DFT results

Task: estimate the PET-MAD (a learned potential) result for Si hopping along Si⁰-Si¹⁺-O at a Si(111)/SiO2 interface, model A (entry 19: Si-Si 2.30 Å, Si-O-Si 135°) at -3.0% strain.
Answer: formation energy relative to the atom in crystalline Si 3.04 eV and migration barrier 1.04 eV

Task: estimate the r2SCAN (CP2K, on a learned potential's structure) result for P hopping along Si¹⁺-Si³⁺-O at a thick Si(001)/SiO2 interface, model C (entry 16: Si-Si 2.36 Å, Si-O-Si 139°).
Answer: formation energy relative to the atom in crystalline Si 1.94 eV and energy change in the hop 1.81 eV